## Rb₂U₃NbO₁₂ (C2/m, no. 12)
r2SCAN+U results
mean Bader basin volume (Rb): 31.8 Å³
mean Bader basin volume (U): 14.7 Å³
mean Bader basin volume (Nb): 8.9 Å³
mean Bader basin volume (O): 17.2 Å³

## Ag2Zr(SeO3)2F2 (Cmce)
DFT-r2SCAN results
mean Bader basin volume (Ag): 19.3 Å³
mean Bader basin volume (Zr): 9.6 Å³
mean Bader basin volume (Se): 15.0 Å³
mean Bader basin volume (O): 13.4 Å³
mean Bader basin volume (F): 12.3 Å³

## CaLaIn (P3m1, no. 156)
DFT-r2SCAN results
mean Bader basin volume (Ca): 17.2 Å³
mean Bader basin volume (La): 29.8 Å³
mean Bader basin volume (In): 50.4 Å³

## AmTl9Po6 (I4/m)
r2SCAN+rVV10 results
mean Bader basin volume (Am): 24.5 Å³
mean Bader basin volume (Tl): 30.1 Å³
mean Bader basin volume (Po): 41.2 Å³

## La₂AgAuSn₂ (P3m1, no. 156)
DFT-r2SCAN results
mean Bader basin volume (La): 23.4 Å³
mean Bader basin volume (Ag): 24.8 Å³
mean Bader basin volume (Au): 28.7 Å³
mean Bader basin volume (Sn): 29.6 Å³

## CeW₂Si₂C (P4/mmm, no. 123)
DFT-r2SCAN results
mean Bader basin volume (Ce): 19.1 Å³
mean Bader basin volume (W): 15.5 Å³
mean Bader basin volume (Si): 17.4 Å³
mean Bader basin volume (C): 10.6 Å³

## ordered Cu₂Te₂.₅Se₀.₅ (Pmmn, no. 59)
DFT-r2SCAN results
mean Bader basin volume (Cu): 14.3 Å³
mean Bader basin volume (Te): 31.3 Å³
mean Bader basin volume (Se): 25.9 Å³

## Li₃Mn(PO₄)₂ (C2/c, no. 15)
r2SCAN+U results
mean Bader basin volume (Li): 3.2 Å³
mean Bader basin volume (Mn): 8.1 Å³
mean Bader basin volume (P): 2.7 Å³
mean Bader basin volume (O): 14.4 Å³

## iron ditelluride (Pa3̄, no. 205)
DFT-r2SCAN results
mean Bader basin volume (Fe): 13.5 Å³
mean Bader basin volume (Te): 30.3 Å³

## CaCu2Al2 (P4/nmm)
DFT-r2SCAN results
mean Bader basin volume (Ca): 13.9 Å³
mean Bader basin volume (Cu): 24.7 Å³
mean Bader basin volume (Al): 12.8 Å³

## Ir₂CoGa (Fm3̄m, no. 225)
DFT-r2SCAN results
mean Bader basin volume (Ir): 17.2 Å³
mean Bader basin volume (Co): 9.4 Å³
mean Bader basin volume (Ga): 9.5 Å³

## Ti2CrIr2CuAl2 (P-4m2)
DFT-r2SCAN results
mean Bader basin volume (Ti): 9.2 Å³
mean Bader basin volume (Cr): 12.9 Å³
mean Bader basin volume (Ir): 27.1 Å³
mean Bader basin volume (Cu): 13.8 Å³
mean Bader basin volume (Al): 6.3 Å³

## Yb₇Ni₄Sn₁₃ (P4/m, no. 83)
DFT-r2SCAN results
mean Bader basin volume (Yb): 17.8 Å³
mean Bader basin volume (Ni): 16.5 Å³
mean Bader basin volume (Sn): 28.3 Å³

## Rb₂InHCl₆ (Cm, no. 8)
r2SCAN+rVV10 results
mean Bader basin volume (Rb): 28.6 Å³
mean Bader basin volume (In): 14.3 Å³
mean Bader basin volume (H): 3.9 Å³
mean Bader basin volume (Cl): 31.9 Å³

## Pt₂Cu₂ZnGa₂ (C2/m, no. 12)
DFT-r2SCAN results
mean Bader basin volume (Pt): 19.0 Å³
mean Bader basin volume (Cu): 11.9 Å³
mean Bader basin volume (Zn): 10.6 Å³
mean Bader basin volume (Ga): 12.1 Å³

## Sr₂BiScO₆ (P2₁/c, no. 14)
DFT-r2SCAN results
mean Bader basin volume (Sr): 16.4 Å³
mean Bader basin volume (Bi): 12.0 Å³
mean Bader basin volume (Sc): 8.3 Å³
mean Bader basin volume (O): 14.2 Å³